Calculated properties

BaLaNiO4 (I4mm) by r²SCAN+U -> shear modulus 65.4 GPa, Young's modulus 169 GPa, Poisson ratio 0.29, density 6.81 g/cm³, hydrostatic bulk modulus 133 GPa, universal anisotropy index 0.09
CaCuAl (Pnma) by r2SCAN -> shear modulus 33.8 GPa, Young's modulus 85.7 GPa, Poisson ratio 0.27, density 3.67 g/cm³, hydrostatic bulk modulus 61.3 GPa, universal anisotropy index 0.80
Pr$_{5}$Co$_{2}$B$_{6}$ (R$\bar{3}$m) by r2SCAN -> states at the Fermi level per eV per atom of its element (Pr 5d) 0.36, states at the Fermi level per eV per atom of its element (Co 3d) 0.41, states at the Fermi level per eV per atom of its element (B 2p) 0.075
Zr$_{3}$Sn (Cmcm) by r2SCAN -> mean Bader basin volume (Zr) 19.7 Å³, mean Bader basin volume (Sn) 30.2 Å³
SrPtAl$_{3}$ (I4mm) by r2SCAN -> states at Fermi level with spin-orbit coupling 0.40 per eV per atom
SrPuGe (P4/nmm) by r2SCAN -> site moments (Sr) 0.04 μB, site moments (Pu) 5.34 μB, site moments (Ge) -0.20 μB
Mg$_{6}$Pd (Cmcm) by r2SCAN -> elastic constant (C11) 93.6 GPa, elastic constant (C12) 28.4 GPa, elastic constant (C13) 33.2 GPa, elastic constant (C22) 81.8 GPa, elastic constant (C23) 40.8 GPa, elastic constant (C33) 78.4 GPa
BaScSb (I4/mmm) by r²SCAN+rVV10 -> absorption of a small sphere in water (400 to 700 nm) 13 μm²/μm³, absorption of a small sphere in water (700 to 1350 nm) 7.5 μm²/μm³
Zr$_{2}$ON$_{2}$ (Pnma) by r2SCAN -> volume 11.3 Å³ per atom
Ca$_{2}$MnSnCl$_{8}$ (P2/m) by r²SCAN+U+rVV10 -> electrons per atom (filled shells, Mn 3d) 5.2, band centre from the valence band top (filled shells, Mn 3d) -3.31 eV, electrons per atom (filled shells, Sn 5s) 2.0, band centre from the valence band top (filled shells, Sn 5s) -4.47 eV, electrons per atom (filled shells, Sn 5p) 1.3, electrons per atom (filled shells, Cl 3p) 5.7
VPt$_{2}$Zn (P4/mmm) by r2SCAN -> reflectance (450 nm) 58 %, reflectance (550 nm) 58 %, reflectance (633 nm) 57 %, reflectance (650 nm) 57 %
TaRhCu (Ama2) by r2SCAN -> energy of formation -0.32 eV per atom